1. cubic MgPd<sub>4</sub> [P2<sub>1</sub>3]: r2SCAN meta-GGA theoretical density 9.80 g/cc, energy above the lowest-energy combination of other phases 70 meV/atom, cohesive energy (E<sub>coh</sub>) 3.94 eV atom⁻¹, total DOS at the Fermi energy 0.88 per eV per atom